{"formula": "Nb2CoRh", "sg": "P4/mmm", "xc": "r²SCAN", "Nb 4d partial density of states at the Fermi level per eV per Nb atom": 0.99, "Co 3d partial density of states at the Fermi level per eV per Co atom": 0.45, "Rh 4d partial density of states at the Fermi level per eV per Rh atom": 0.42}